Calculated properties

## SiHF2* → SiHF* + F* on Pt(111)
harmonic transition-state theory on r2SCAN+rVV10//rev-vdW-DF2 results
remark: the same calculation in rev-vdW-DF2 missed its lab check on barriers
log10 of the forward rate constant in s⁻¹ (200 °C): -5.1
log10 of the forward rate constant in s⁻¹ (300 °C): -2.0
log10 of the forward rate constant in s⁻¹ (400 °C): 0.2
log10 of the backward rate constant in s⁻¹ (300 °C, per site at unit coverages): 10.3

## (-111) facet of monoclinic HfO2 hydroxylated to 2.3 terminal and 2.3 bridging OH sites per nm², band of the antisymmetric deformation of CH3 bonded to Al and Hf (the higher in wavenumber of 2 such; one mode per cell) at the reacting site after the step O-H* + AlMe3 → O-AlMe2* + CH4, 1.3 nm² supercell
rev-vdW-DF2 results
remark: such values missed their lab check in r2SCAN+rVV10; the product may have lower forms
harmonic wavenumber: 1415 cm-1

## CO2* → CO* + O* elementary reaction on Al-terminated RuAl ((100) facet) with a CO precoverage of 11.2 per nm², 1.07 nm² surface supercell
RPBE//rev-vdW-DF2 results
remark: the layer rearranges into a higher form than its reference, and a lower one may exist; it binds differently on the clean surface
energy of the transition state less that on the clean surface, both relative to the gas: 2.44 eV

## 5-fold site of α-AlF3(01-12), ligand transfer F* + SiCl4 → Cl* + SiFCl3, which hands Cl to a top Al atom (originally bonded to 5 F; already with 1 Cl in place of as many F), surface unit cell of 1.92 nm²
HSE06-D3(BJ)//r2SCAN+rVV10 results
remark: not checked against measurements
energy of the most strongly bound state found (relative to the separated reactants): -1.22 eV

## amorphous gallium tin oxide (Ga:Sn = 1:1 in atomic ratio) with interstitial hydrogen, EF = EC, 11 sampled sites capable of trapping electrons
HSE06 (relaxed in HSE06) results
remark: a learned potential made the glass; not checked against measurements
share of sites whose stable charge is +1: 91 %
share of sites whose stable charge is -1: 9 %

## InGaZnO4 in P2/m, Zn on Ga's site next to a vacancy of Ga, with its cations ordered, net spin 2 μB at charge 0 and 1 μB at charge -1
HISS results
remark: one vibration describes it poorly; such values missed their lab check
Huang Rhys factor (charge 0, from the geometry of charge -1): 87
effective phonon energy (charge 0, along the 0/-1 configuration coordinate): 18 meV
Huang Rhys factor (charge -1, from the geometry of charge 0): 54
effective phonon energy (charge -1, along the 0/-1 configuration coordinate): 32 meV

## regular Hf–O bond near the a-HfO2/monolayer WS2 interface, 2.2 Å into the amorphous HfO2 from interface 1, total charge 0, reaction: Hf-O + HF → Hf-F + H-O
RPBE results
remark: one path at one site in one model; the start was held apart, and is no minimum; a doubtful saddle; no saddle lies above both ends; not checked against measurements
forward barrier: 0.00 eV

## RhAl in Pm-3m, Ir migration by the vacancy mechanism, on Rh's site, paired with a vacancy of Rh
PBEsol on r2SCAN geometries results
remark: not checked against measurements
solute-vacancy binding energy (positive if they attract): 0.08 eV

## Ti3SiC2 in #194, vacancy-mediated migration of rhodium, substitutional on the Si site, paired with V_Si
RPBE on r2SCAN geometries results
remark: not checked against measurements; a lower path may be missing; activation energies built on it missed their lab check
migration barrier (within the (001) plane): 0.75 eV
top of the highest hop in which the guest moves (above the lowest guest-vacancy pair): 0.30 eV

## La,Y-codoped polar orthorhombic (Pca2_1) Hf0.5Zr0.5O2 with La on 6.25% and Y on 6.25% of the cation sites and compensating vacancies on 3.12% of the O sites, no applied stress, random alloy modelled by one Hf14Zr14La2Y2O62 SQS, single-domain, axis convention: 1 the longest axis, 3 parallel to P on the fluorite-referenced branch
r2SCAN+rVV10 results
remark: not checked against measurements
piezoelectric constant d33: -1.8 pm/V
piezoelectric constant d31: 0.0 pm/V
piezoelectric constant d32: -2.2 pm/V
piezoelectric constant d15: 2.0 pm/V
piezoelectric constant d24: 9.4 pm/V
piezoelectric constant d33,f of a clamped film (along c): -2.63 pm/V

## wurtzite GaN, (Li_Ga + B_Ga) complex, charge -1, spin 1/2, about C1 symmetry, nucleus: B with 4 N at 1.61 to 1.66 Å, part of the defect, 1.61 Å from the atom with the most spin
DD-PBE0 on HSE06 geometries results
isotropic ¹¹B hyperfine coupling a: -20.9 MHz
axial ¹¹B hyperfine coupling b (A∥ = a + 2b): 2.57 MHz
quadrupole coupling eQVzz/h of ¹¹B: 0.23 MHz
net spin on the atom (in its Voronoi cell): -0.011 electrons

## fluorite CaF2, interstitial gold (Au_i) diffusion, path: the lowest for long-range travel, charge +1
hybrid DFT (HSE06) results
remark: not checked against measurements
lowest principal value of the saddle's elastic dipole less the ground state's orientation average (positive if it expands the crystal): -2.0 eV
middle principal value of the saddle's elastic dipole less the ground state's orientation average (positive if it expands the crystal): 8.2 eV
highest principal value of the saddle's elastic dipole less the ground state's orientation average (positive if it expands the crystal): 9.7 eV

## Si0.5Ge0.5(100)-(2×1):H, one H per dimer atom, with an F areal density of 4.9 nm⁻² replacing H, recoil ejection of F from the surface, F recoil perpendicular to and away from the surface, outermost site, 1 F–Si surface bond, cell area 1.22 nm², 0 K
r2SCAN molecular dynamics results
remark: not checked against measurements; it's so stretched that it may come apart
outward kinetic energy left to the F3Si once it has escaped (estimated after a recoil of 9.189 eV): 0.80 eV

## H-covered Si(001)-2×1 with rebonded SB steps, reaction SiH3(g) + H* → SiH4(g) (abstraction by a radical) at a surface Si atom that is rebonded to a step, 4.73 nm² cell
transition-state theory on r2SCAN+rVV10 results
remark: this method missed its lab check on barriers; a barrierless path may exist
log10 of the rate of crossing the barrier in s⁻¹ (from the gas at 1 Torr, per free site, 400 °C): 4.8
log10 of the rate of crossing the barrier in s⁻¹ (from the gas at 1 Torr, per free site, 600 °C): 4.7
log10 of the rate of crossing the barrier in s⁻¹ (from the gas at 1 Torr, per free site, 800 °C): 4.8

## amorphous Si3N4 bearing NH2 and NH, reconstructed and then loaded with 3.4 HCl per square nanometre, recoil ejection of SiCl(NH2) from the surface, 17.62 eV center-of-mass recoil of SiCl(NH2) along the outward normal, with its Si atom 1.89 Å below the highest atom and 2 Si-N bonds to the substrate, cell area 1.16 nm², T = 0 K, one trajectory
r2SCAN molecular dynamics results
remark: a learned potential made the glass
greatest force pulling the SiCl(NH2) back: 8.13 eV/Å
rise of the SiCl(NH2) at the greatest force: 0.850 Å
angle of its flight from the normal (as the SiCl(NH2) comes clear): 13 degrees
kinetic energy of its lateral motion (as the SiCl(NH2) comes clear): 0.17 eV
kinetic energy of its rotation and vibration (as the SiCl(NH2) comes clear): 1.78 eV
kinetic energy of the slab (as the SiCl(NH2) comes clear): 2.64 eV

## amorphous InGaO_x (In/Ga = 1/5), Ga atom (bonded to 4 O; 3.77 Å from the defect) at interstitial H (charge -1; as H on metal; nearest metals Ga at 1.5 Å, Ga at 2.3 Å, Ga at 2.9 Å, Ga at 3.3 Å and In at 3.4 Å)
DFT (r2SCAN) results
remark: not checked against measurements; a learned potential made the glass; usually not the lowest form at this charge; without the cell's charged background, about 0.2 eV higher per unit of positive charge; with the core hole its sign may differ
initial-state Ga 1s binding-energy shift (relative to its element's mean in the defect-free film): 0.48 eV
initial-state Ga 1s binding-energy shift (relative to the same atom without the defect): 0.11 eV

## the reaction Ir(C2H4)2(Cp)* → Ir(C2H4)2* + (Cp)* on Ir(111) precovered with 5.6 CO per nm², 1.61 nm² cell
RPBE//rev-vdW-DF2 results
remark: any barrier to entering the layer is left out; DFT didn't follow the whole path
energy of the transition state relative to the gas-phase reactant: 2.14 eV

## interstitial Ir in amorphous SiOCN containing 11% H, charge +1, Fermi level at the gap centre, ⟨lowest-energy site⟩ averaged over the simulation cells
PBEsol on r2SCAN geometries results
remark: not checked against measurements; the glass is a bond-switching model
solution energy (against bulk Ir): 3.94 eV
solution energy (against a free Ir atom): -4.43 eV

## bare W(110), ordered monolayer of the thiol C6HF5S (R-SH → RS* + ½ H2, R = pentafluorophenyl), 2.83 molecules per nm², 1 per cell
rev-vdW-DF2 results
remark: not checked against measurements; a packing with broken molecules is lower, so the layer may not last
reaction energy per molecule (from the uncoated surface and the gas, negative if favourable): -2.68 eV
reaction energy per area (from the uncoated surface and the gas, negative if favourable): -7.6 eV/nm²

## amorphous multicomponent oxide with In, Ga and Zn cations in a mole ratio of 1:3:2, O atom (bonded to 3 Ga; 2.76 Å from the defect) at an O vacancy (charge +2; the missing O was bonded to 2 Ga and 1 Zn; nearest metals Ga at 2.0 Å, Zn at 2.2 Å, Ga at 2.2 Å, Ga at 2.9 Å and Ga at 2.9 Å)
LAK on r2SCAN geometries results
remark: such values missed their lab check; a learned potential made the glass
quadrupole coupling C_Q of ¹⁷O: 5.66 MHz

## germanium–fluorine bond scission in Ge(OH)3-F on reaction with HF2⁻ under aqueous conditions, 3 additional explicit water molecules, 1 M etchant, associative mechanism
r2SCAN-D4/SMD//B3LYP-D4 results
remark: this method missed its lab check
Gibbs energy of the reactant complex relative to the separated reactants (25 °C): -7.4 kJ/mol
Gibbs energy of the first transition state relative to the separated reactants (Ge-F forms and H transfer, 25 °C): 5.1 kJ/mol
Gibbs energy of the intermediate relative to the separated reactants (adduct, 25 °C): -24.4 kJ/mol
Gibbs energy of the second transition state relative to the separated reactants (Ge-F breaks and H transfer, 25 °C): 1.5 kJ/mol
Gibbs energy of the product complex relative to the separated reactants (25 °C): -23.3 kJ/mol

## Mg diffusion in Cu (bulk)
RPBE+D4 results
remark: the same calculation in r2SCAN missed its lab check
activation energy including any defect formation: 2.35 eV

## WC in P-6m2, Be migration by the vacancy mechanism, on W's site, paired with a vacancy of W
PBEsol on r2SCAN geometries results
remark: not checked against measurements; may not be converged with the cell's size; the host rearranges differently round the pair and the lone vacancy
solute-vacancy binding energy (positive if they attract): 1.07 eV

## F-43m GaAs containing 6.9×10²⁰ cm⁻³ of Sn_As defects (3.12% of As sites), neutral dopants in a periodic supercell, undoped r2SCAN lattice parameters, without SOC
TASK on r2SCAN geometries results
remark: not checked against measurements; the mass is rough, as the band is strongly mixed
band velocity relative to the undoped band's (corrected for the array's band folding, at the Fermi surface): 1.01

## a 2-atom Co cluster on bare bixbyite In2O3(111), lowest form found, including any reaction with the surface
r2SCAN+rVV10 results
remark: this method missed its lab check; it reacts with the surface, and a lower structure may well be missing; the reference is hcp Co, though this method puts fcc lower
energy per atom relative to the bulk metal: 1.39 eV

## fluorine-on-oxygen substitutional defect in amorphous indium-gallium-zinc oxide (In:Ga:Zn molar ratio of 1:1:4), where the host O had one 1.82 Å bond to Ga and two bonds to Zn of 1.90 and 1.94 Å
DFT (r2SCAN) results
remark: a learned potential made the glass; not checked against measurements; one site in one model; one of its charges may have a lower form
transition level below conduction band (+1/-1): -0.69 eV

## (CH3)2NNH2* → N(CH3)2* + NH2* on rhodium(111) with a preadsorbed acac layer of 1.9 acac per nm², 1.57 nm² cell, acac: acetylacetonate
optB88-vdW//rev-vdW-DF2 results
remark: the same calculation in rev-vdW-DF2 missed its lab check on clean surfaces' barriers
activation barrier from the adsorbed reactant: 0.54 eV

## Ag substituting for Ti at the (113) twin boundary in C54 TiSi2, 1.4 solute atoms per nm², with a the shortest axis and c the longest
RPBE results
remark: not checked against measurements
segregation energy from the same sort of site in bulk TiSi2 (negative if bound) (most stable site): -1.44 eV

## hydroxylated (-111)-oriented monoclinic ZrO2 surface with 4.5 × 10¹⁴ bridging OH/cm², band of the Hf-Cl stretch of Cl bonded to Hf (one mode per cell) at the reacting site before the step O-H* + O-HfCl3* → (O)2HfCl2* + HCl (earlier: HfCl4 binds at O-H and loses Cl as HCl), 1.3 nm² supercell
DFT (PBEsol) results
remark: not checked against measurements; less sure, as it couples to atoms that were held
infrared intensity (per cell, field normal to the surface): 8.5 km/mol

## a free-standing (11-20) film of 12 cation layers cut from hexagonal (P-3m1) La2O3, indexed on a 3.9 × 3.9 × 6.1 Å cell, bare
r2SCAN+rVV10 results
remark: not checked against measurements
mean bond length of O bound to 3 cations (at the surface): 2.36 Å
mean Bader charge of O bound to 3 cations (at the surface): -1.37 e
mean bond length of O bound to 4 cations (at the surface): 2.50 Å
mean Bader charge of O bound to 4 cations (at the surface): -1.40 e

## amorphous In-Ga-Zn oxide (In:Ga:Zn = 4:1:1), O atom (bonded to 4 In; 2.88 Å from the defect) at an O vacancy holding one H (charge +1; as H on metal; the missing O was bonded to 3 In; nearest metals In at 2.1 Å, In at 2.2 Å, In at 2.2 Å, In at 3.0 Å and In at 3.5 Å)
DFT (r2SCAN) results
remark: not checked against measurements; a learned potential made the glass; without the cell's charged background, about 0.2 eV higher per unit of positive charge; with the core hole its sign may differ
initial-state O 1s binding-energy shift (relative to its element's mean in the defect-free film): 0.28 eV
initial-state O 1s binding-energy shift (relative to the same atom without the defect): 0.23 eV

## amorphous GaZnO_x (Ga/Zn = 1/1), O atom (bonded to 1 Ga and 3 Zn; 3.59 Å from the defect) at an O vacancy (charge 0; the missing O was bonded to 2 Ga and 1 Zn; nearest metals Ga at 1.7 Å, Zn at 1.9 Å, Ga at 2.9 Å, Ga at 3.0 Å and Ga at 3.6 Å)
DFT (r2SCAN) results
remark: such values missed their lab check; a learned potential made the glass; includes a lasting rearrangement of the glass
quadrupole coupling C_Q of ¹⁷O: -3.69 MHz
field-gradient asymmetry η: 0.69